Simulation summary

| formula | space group | theory | result |
|---|---|---|---|
| Ta2BS | P63/mmc | r²SCAN | states at the Fermi level 0.28 per eV per atom |
| Pd₃Cd₂In | #65 | r²SCAN | width of hyperbolic range 0.00 eV; mean interband ε2 from 800 to 2500 nm 9.3 |